According to ωB97X-D3(BJ), the gas-phase silylation SiH3N(CH3)2 + SiH2Cl2 → SiH3SiHCl2 + HN(CH3)2 has a Si-Si distance (new bond in the first product) of 2.32 Å, a Si-Si Mayer bond order (new bond in the first product) of 0.93, a Hirshfeld charge on the Si at the reaction site in the first product of 0.21 e, a H-N distance (new bond in the second product) of 1.01 Å and a H-N Mayer bond order (new bond in the second product) of 0.98.

At the B3LYP-D4/C-PCM level, the transition state in the aqueous cleavage of the Si-Si bond of Si(SiH3)2(OH)-SiH3 (a cluster model of silicon) by H3PO4 (3 further explicit waters, etchant at 1 mol/L, direct path with no adduct; at this point: Si-O forms, Si-Si breaks and H transfer) shows a Si-Si distance (bond to the leaving group) of 3.689 Å, a magnitude of the imaginary frequency of 44 cm-1, a Si-O distance (forming bond) of 1.698 Å and an angle between the forming bond and the bond to the leaving group of 163 degrees.

At the B3LYP-D4/C-PCM level, the first intermediate in the aqueous cleavage of the Si-Si bond of Si(OH)F-Si on an edge of a ten-atom cage cut from silicon and capped with H, as on a (100) face (a cluster model of silicon) by HF2⁻ (3 further explicit waters, etchant at 1 mol/L, associative path; at this point: adduct) shows a Si-Si distance (bond to the leaving group) of 2.357 Å.

At the B3LYP-D4/C-PCM level, the intermediate in the aqueous oxidation of the Si-Si bond of Si(OH)3-SiH3 (a cluster model of silicon) by H2O2 with F⁻ (3 further explicit waters, etchant at 1 mol/L, its parts already together, multistep oxidation; at this point: adduct) shows a Si-Si distance (bond to the leaving group) of 2.371 Å.

At the B3LYP-D4/C-PCM level, the second intermediate in the aqueous cleavage of the Si-Si bond of Si(SiH3)2(OH)-SiH3 (a cluster model of silicon) by OH⁻ (3 further explicit waters, etchant at 1 mol/L, associative path; at this point: with the bond broken and a new group on the center) shows a Si-Si distance (bond to the leaving group) of 4.165 Å.

According to B3LYP-D4/C-PCM, the first intermediate in the aqueous cleavage of the Si-Si bond of SiF-Si under the dimer of a nine-atom cage cut from Si(100) and capped with H (a cluster model of silicon) by HF2⁻ (3 further explicit waters, etchant at 1 mol/L, associative path; at this point: adduct) has a Si-Si distance (bond to the leaving group) of 2.363 Å.

At the B3LYP-D4/C-PCM level, the first intermediate in the aqueous cleavage of the Si-Si bond of SiHF-Si on an edge of a ten-atom cage cut from silicon and capped with H, as on a (100) face (a cluster model of silicon) by water (3 further explicit waters, in pure water, associative path; at this point: adduct) shows a Si-Si distance (bond to the leaving group) of 2.358 Å, a Si-O distance (new bond) of 1.740 Å and an angle between the new bond and the bond to the leaving group of 121 degrees.

According to B3LYP-D4/C-PCM, the fifth transition state in the aqueous cleavage of the Si-Si bond of Si(OH)F2-SiH3 (a cluster model of silicon) by HF2⁻ (3 further explicit waters, etchant at 1 mol/L, associative path; at this point: 2 H transfers) has a Si-Si distance (bond to the leaving group) of 4.717 Å and a magnitude of the imaginary frequency of 744 cm-1.

According to B3LYP-D4/C-PCM, the intermediate in the aqueous oxidation of the Si-Si bond of Si(SiH3)F2-SiH3 (a cluster model of silicon) by peracetic acid (3 further explicit waters, etchant at 1 mol/L, multistep oxidation; at this point: adduct) has a Si-Si distance (bond to the leaving group) of 2.365 Å, a Si-O distance (new bond) of 1.878 Å and an angle between the new bond and the bond to the leaving group of 85 degrees.

According to B3LYP-D4/C-PCM, the second transition state in the aqueous oxidation of the Si-Si bond of Si(SiH3)2(OH)-SiH3 (a cluster model of silicon) by H2O2 (2 further explicit waters, etchant at 1 mol/L, multistep oxidation; at this point: Si-O forms, Si-Si breaks, O-O breaks and H transfer) has a Si-Si distance (bond to the leaving group) of 2.423 Å and a magnitude of the imaginary frequency of 350 cm-1.

At the B3LYP-D4/C-PCM level, the third transition state in the aqueous cleavage of the Si-Si bond of SiH2(OH)-SiH2OH (a cluster model of silicon) by F⁻ (3 further explicit waters, etchant at 1 mol/L, associative path; at this point: H transfer) shows a Si-Si distance (bond to the leaving group) of 4.107 Å and a magnitude of the imaginary frequency of 679 cm-1.

According to B3LYP-D4/C-PCM, the first intermediate in the aqueous cleavage of the Si-Si bond of Si(OH)3-SiH2OH (a cluster model of silicon) by HF2⁻ (3 further explicit waters, etchant at 1 mol/L, associative path; at this point: adduct) has a Si-Si distance (bond to the leaving group) of 2.361 Å, a Si-F distance (new bond) of 1.788 Å and an angle between the new bond and the bond to the leaving group of 88 degrees.

According to B3LYP-D4/C-PCM, the third intermediate in the aqueous oxidation of the Si-Si bond of SiF3-SiH3 (a cluster model of silicon) by HO2⁻ (3 further explicit waters, etchant at 1 mol/L, multistep oxidation; at this point: adduct) has a Si-Si distance (bond to the leaving group) of 2.385 Å.

According to B3LYP-D4/C-PCM, the second intermediate in the aqueous oxidation of the Si-Si bond of SiH2(OH)-SiH3 (a cluster model of silicon) by H2O2 (3 further explicit waters, etchant at 1 mol/L, multistep oxidation; at this point: adduct) has a Si-Si distance (bond to the leaving group) of 2.349 Å.

According to ωB97X-D3(BJ), the first-order saddle point along the gas-phase oxidative-addition pathway from Ru(CH₂CHCHCH₂)(CO)₂ + Si₂H₆ to Ru(CH₂CHCHCH₂)(SiH₃)₂(CO)₂ (S = 0 pathway) has a Si-Si distance (breaking bond) of 2.35 Å, a Si-Si Mayer bond order (breaking bond) of 0.86, a Ru-Si distance (shorter forming bond) of 2.80 Å, a Ru-Si Mayer bond order (shorter forming bond) of 0.25, a Ru-Si distance (longer forming bond) of 3.03 Å and a Ru-Si Mayer bond order (longer forming bond) of 0.16.

According to B3LYP-D4/C-PCM, the first transition state in the aqueous cleavage of the Si-Si bond of Si(SiH3)2(OH)-SiH3 (a cluster model of silicon) by HF (3 further explicit waters, etchant at 1 mol/L, associative path; at this point: Si-F forms and 2 H transfers) has a Si-Si distance (bond to the leaving group) of 2.398 Å, a magnitude of the imaginary frequency of 123 cm-1, a Si-F distance (forming bond) of 2.133 Å and an angle between the forming bond and the bond to the leaving group of 174 degrees.